Calculated properties

We ran r2SCAN+U on Fr6NiSi2O8 (P-1) and found that its electron effective mass m_e* at 5° to [1−1−1] is 1.1 mₑ, its electron effective mass m_e* at 11° to [1−11] is 1.2 mₑ and its electron effective mass m_e* at 14° to [110] is 1.3 mₑ.